Computed values

Crystal & Space group & System & Theory & Remark & Result \\
\hline
atomic Si adlayer on the Al/Cu-terminated θ-CuAl2(101) surface & - & surface cell area 1.41 nm² & r²SCAN+rVV10//rev-vdW-DF2 & not checked against measurements; lies above a mixture of thinner and denser layers in rev-vdW-DF2 & average formation energy per adsorbate at a coverage of 10.7 nm⁻², relative to gas-phase SiH4 and H2 0.00 eV \\
amorphous oxide of Ga and Zn in the atomic ratio 1:2 & - & O atom (bonded to 1 Ga and 2 Zn; 3.85 Å from the defect) at an O vacancy holding one H (charge -1; as H on metal; the missing O was bonded to 1 Ga and 3 Zn; nearest metals Zn at 1.8 Å, Zn at 1.9 Å, Ga at 2.3 Å, Zn at 2.4 Å and Zn at 3.3 Å) & HSE06 on r²SCAN geometries & such values missed their lab check; a learned potential made the glass; metals trap two of the electrons, and in HSE06 such forms are almost never as stable as charge +1; includes a lasting rearrangement of the glass & ¹⁷O C_Q 4.69 MHz \\
gaseous Cu(dmap)2 & - & name: bis(1-dimethylamino-2-propoxo)copper & binary-encounter-Bethe (BEB) theory on G0W0 levels//ωB97X-D3(BJ) & not checked against measurements & peak electron-impact total ionization cross section (TICS) 40.6 Å²; electron impact energy at maximum σ_ion 83 eV \\
a-Ta2O5 with OH coverage of 4.7 nm⁻² & - & surface O atom (bonded to H and Ta, and to Ta of the adsorbate; level with the adsorbate-free surface's top heavy atom) beside the adsorbed product of the step O-H* + O-Ta(NMe2)4* → (O)2Ta(NMe2)3* + HNMe2 (earlier: Ta(NMe2)5 binds at O-H and loses NMe2 as HNMe2), 0.79 nm⁻² coverage & r²SCAN ΔSCF on r²SCAN+rVV10 geometries & its lab check passed, but had no case like this; one small patch, and a learned potential made the glass; the surface is metastable, as it has a lower form; the product may have lower forms & O 1s core ionization energy (relative to the vacuum level of the surface with no adsorbate, calibrated using one experimental peak) 537.07 eV; ΔEB(O 1s) relative to the substrate line 1.84 eV; initial-state part of BE(O 1s) − BE(substrate O 1s) 0.75 eV; core-hole screening contribution to the O 1s BE shift relative to the substrate signal 1.09 eV \\
bixbyite In2O3 & Ia-3 & C on O's site next to interstitial H, net spin 1 μB at charge +2 and 0 μB at charge +1 & DD-r²SCAN & it has rearranged away from the named sites; one charge is never the lowest (negative U); a lower electronic state was found; such barriers missed their lab check, and real ones can be far lower & electron capture barrier Eb (classical, CCD, initial charge state q = +2) 0.02 eV; nonradiative electron capture barrier in the Marcus approximation, charge state +2 before capture 0.01 eV \\
gas-phase abstraction Nb((CH3)3CN)(N(CH3)2)3 + OH → Nb((CH3)3CN)(CH3NCH2)(N(CH3)2)2 + H2O & - & - & ωB97X-D3(BJ) & - & length of the reacting C–H bond in the first reactant 1.11 Å; C-H Mayer BO (reacting bond, reactant 1) 0.95; q_Hirshfeld(Nb) in the first reactant 0.78 e; reaction-centre C charge in the first reactant by Hirshfeld partitioning -0.07 e \\
Ni2Al3 & P-3m1 & Pd migration by the vacancy mechanism, on Al's site, paired with a vacancy of Al & DFT-r2SCAN & not checked against measurements; activation energies built on it missed their lab check & migration barrier within the (001) plane 1.19 eV; upper-bound activation energy for migration in three dimensions 1.88 eV; E_saddle,max (solute hops) − E_min (solute–vacancy pair) 1.19 eV \\
(110) facet of α-PdCl2 & - & reaction Pd(hfac)2* → Pd vacancy + Pd(hfac)2(g) at a top Pd atom (originally bonded to 4 Cl), 1.55 nm² surface cell & HSE06-D3(BJ)//r²SCAN+rVV10 & not checked against measurements; a state may be metastable & energy change on desorption of the etch product 1.96 eV \\
transition state for gas-phase ligand exchange between WOF4 and SiH2I2 to give WOF3I and SiH2FI & - & singlet reaction channel & ωB97X-D3(BJ) & - & unsigned imaginary frequency νi 132 cm^-1; Hirshfeld charge of the first reactant fragment -0.10 e \\
ferroelectric LiTaO3 & R3c, No. 161 & Au on the Ta site & DD-RSH-CAM & - & r_min(Au–O), charge state q = +4 1.93 Å; displacement of Au from the lattice site in charge state +4 0.24 Å; r_min(Au–O), charge state q = +3 1.93 Å; displacement of Au from the lattice site in charge state +3 0.24 Å; r_min(Au–O), charge state q = +2 1.93 Å; displacement of Au from the lattice site in charge state +2 0.20 Å \\
H3PO4-promoted aqueous-phase hydrolysis of the Si-O linkage in the SiH(GeH3)2-OH cluster representing SiGe & - & 3 added explicit waters, c(etchant) = 1 mol/L, along the associative path & r²SCAN-D4/SMD//B3LYP-D4 & this method missed its lab check; the change with temperature is unreliable & log₁₀(k_TST/s⁻¹) per bond (80 °C, [etchant] = 1 M) 0.9; log₁₀(k_TST/s⁻¹) per bond (160 °C, [etchant] = 1 M) 1.3 \\
Si-site vacancy in the interface region of Al2O3 on a 4H-SiC(0001) substrate & - & Si-face (0001) 4H-SiC/Al2O3 interface 1, 0.8 Å into the 4H-SiC, 3C+1O coordination & DFT-r2SCAN & one site in one model; a metastable level in HSE06; the defect moves or rebonds away from this site; includes a wider rearrangement of the stack; not converged with the cell's size; the same calculation in HSE06 missed its lab check & (-2/-3) charge transition level above the VBM of 4H-SiC 0.48 eV \\
clean anatase TiO2(101) & - & C atom (bonded to 2 H, C and Ga; one of 3 alike) of intact adsorbed GaEt3, 0.86 nm⁻² coverage & PBEsol ΔSCF on r²SCAN+rVV10 geometries & not checked against measurements & C 1s chemical shift relative to C bonded to 2 H, C and Ga in gas-phase Ga(C2H5)3 -1.06 eV \\
wurtzite AlN with Mg on 16.7% of the cation sites and Si on 16.7% of the cation sites & - & (0001) film at +2% biaxial strain, one quasi-random Al32Mg8Si8N48 cell, lowest unconstrained path found for polarization reversal in 48 formula units & DFT-r2SCAN & not checked against measurements & polarization switching barrier 77.3 meV per formula unit \\
adsorbed cyclic CH2CH2CH2CHCH on the HfN(100) surface exposing both Hf and N & - & - & rev-vdW-DF2 & this method missed its lab check on binding energies & harmonic-oscillator adsorption free energy at 10 Pa, 200 °C 0.17 eV; harmonic-oscillator adsorption free energy at 10 Pa, 300 °C 0.44 eV; harmonic-oscillator adsorption free energy at 10 Pa, 400 °C 0.72 eV \\
Nb_2 on TiN(111):NH, with NH in all sites of the next N layer & - & before reaction with the surface & DFT-PBEsol & the same calculation in r2SCAN+rVV10 missed its lab check; rests on an intact structure that is metastable against reacting with the surface; an idealized termination & E_upright/heaped − E_flat 3.17 eV \\